Calculated properties

compound, space group, case, functional, ΔE_f [eV per atom], experiment
K2MgCl4 (potassium magnesium chloride), Fd-3m, -, r2SCAN+rVV10, -2.21, -
Ac3InN (actinium indium nitride), Pm-3m, -, r²SCAN, -0.85, -
Zr3Ge2AsSeS2, P-4m2, -, r²SCAN, -1.27, -
Rh2Te2O6(TeO3), Cc, -, r²SCAN, -0.95, -
NaCuNb2S4 (sodium copper niobium sulfide), P3m1, -, r²SCAN, -1.15, -
Ge2P2Se6, R-3, -, r2SCAN+rVV10, -0.15, -
NiBi2, P63/mmc, -, OFR2, 0.07, -
Ni3MnO5 (nickel manganese oxide), C2/m, -, r2SCAN+U, -1.43, -
Rb2SrHfO4, P2/c, -, r2SCAN+rVV10, -2.81, -
LiFeB4 (lithium iron boride), Pbam, nonmagnetic calculation, r²SCAN, -0.11, -
Pt6PbSn, I4/mmm, -, r²SCAN, -0.20, -
hexagonal titanium diboride, -, -, GGA-PBEsol, -1.12, "formation enthalpy -76.14 kcal/mol, or -1.101 eV/atom (298 K, direct synthesis calorimetry)"